Calculated properties

crystal & theory & initial-state Sc-Si bond length for the ligand that is lost [Å] & overall Wiberg-Mayer bond order between the leaving ligand and the rest of the complex & inverse compliance constant of the breaking bond [N/m] & QTAIM charge of the leaving ligand in the reactant [e] & electronic dissociation energy with fragments kept at their geometries in the reactant [kJ mol⁻¹] \\
\hline
the gas-phase reaction ScCp2(SiMe3) → ScCp2 + SiMe3 & PBE0-D3(BJ) & 2.746 & 0.72 & 92 & -0.54 & 245 \\